First-principles data

compound; symmetry; measured; theory; result
Ba-Sc-Bi compound Ba3Sc2Bi4; C2/m; -; r2SCAN+rVV10 shifted to the HSE06 gap; "589 nm refractive index along an indicatrix axis inclined at 18° to a 3.30; refractive index n for 589 nm light polarised at 14° to the c axis 3.47; refractive index for 589 nm light polarised parallel to the b-axis 3.77"
CaZn2WN4 (calcium zinc tungsten nitride); Pmn2_1; -; r2SCAN shifted to the HSE06 gap; "refractive index for 589 nm light polarised parallel to the a-axis 2.49; refractive index for 589 nm light polarised parallel to the b-axis 2.50; refractive index along the c axis at 589 nm 2.51"
TlSbH2Cl8; P-1; -; r2SCAN+rVV10 shifted to the HSE06 gap; "589 nm refractive index along an indicatrix axis inclined at 17° to a 1.82; index of refraction at 589 nm for light polarized almost perpendicular to the ac-plane 1.84; refractive index n for 589 nm light polarised at 8° to the c axis 1.90"
CaBiInCl6; P-31c; -; r2SCAN shifted to the HSE06 gap + spin-orbit coupling; "no(589 nm) 2.12; refractive index along the c axis at 589 nm 2.11"
Rb2TlVI6 (rubidium thallium vanadium iodide); R-3; -; r2SCAN+U+rVV10 shifted to the HSE06 gap; "no(589 nm) 2.36; refractive index along the c axis at 589 nm 2.57"
C4H10CdCl4F6N2; C2/c; -; r2SCAN+rVV10 shifted to the HSE06 gap; "RI (589 nm, ⊥ bc plane) 1.61; refractive index along the c axis at 589 nm 1.63; refractive index for 589 nm light polarised parallel to the b-axis 1.64"
KNi2(SeO4)2(OH)·H2O; Cm; -; r2SCAN+U shifted to the HSE06 gap; "refractive index n for 589 nm light polarised at 33° to the c axis 1.75; refractive index for 589 nm light polarised parallel to the b-axis 1.76; 589 nm refractive index along an indicatrix axis inclined at 57° to a 1.79"
Rb2MgZr2Se6 (rubidium magnesium zirconium selenide); C2/m; -; r2SCAN+rVV10 shifted to the HSE06 gap; "refractive index at 589 nm normal to the ab plane 2.53; refractive index for 589 nm light polarised parallel to the a-axis 3.08; refractive index for 589 nm light polarised parallel to the b-axis 3.11"
Hg2Zn2O2(SO4)2·H2O; Pbcm; -; r2SCAN shifted to the HSE06 gap; "refractive index for 589 nm light polarised parallel to the a-axis 1.84; refractive index for 589 nm light polarised parallel to the b-axis 1.84; refractive index along the c axis at 589 nm 1.74"
CeMoO4Br; Pc; -; r2SCAN+U shifted to the HSE06 gap; "refractive index along the c axis at 589 nm 2.14; refractive index for 589 nm light polarised parallel to the b-axis 2.19; refractive index for 589 nm light polarised parallel to the a-axis 2.20"
PbI2; P63mc; PbI2 (P-3m1): refractive index = 2.8 (at 589 nm, in the basal plane), refractive index = 2.13 (at 589 nm, along c); r2SCAN+rVV10 shifted to the HSE06 gap; "no(589 nm) 2.68; refractive index along the c axis at 589 nm 2.62"
Li4CoFeO6; P1; -; r2SCAN+U shifted to the HSE06 gap; "589 nm refractive index along an indicatrix axis inclined at 59° to a 2.46; refractive index n for 589 nm light polarised at 31° to the c axis 2.77; principal refractive index at 589 nm (28° from b) 3.08"
KHo(CO3)2; C2/c; -; r2SCAN shifted to the HSE06 gap; "refractive index n for 589 nm light polarised at 25° to the c axis 1.56; refractive index for 589 nm light polarised parallel to the b-axis 1.69; 589 nm refractive index along an indicatrix axis inclined at 45° to a 1.69"
K-Ag-Bi compound K2AgBi; Cmcm; -; r2SCAN+rVV10 shifted to the HSE06 gap; "refractive index for 589 nm light polarised parallel to the a-axis 3.41; refractive index for 589 nm light polarised parallel to the b-axis 5.28; refractive index along the c axis at 589 nm 4.62"
monoclinic K3Co(CN)6; -; -; r2SCAN shifted to the HSE06 gap; "refractive index for 589 nm light polarised parallel to the b-axis 1.60; 589 nm refractive index along an indicatrix axis inclined at 33° to a 1.61; refractive index n for 589 nm light polarised at 50° to the c axis 1.62"
Y2BeO4 (yttrium beryllium oxide); Pnma; -; r2SCAN shifted to the HSE06 gap; "refractive index for 589 nm light polarised parallel to the a-axis 1.85; refractive index for 589 nm light polarised parallel to the b-axis 1.87; refractive index along the c axis at 589 nm 1.84"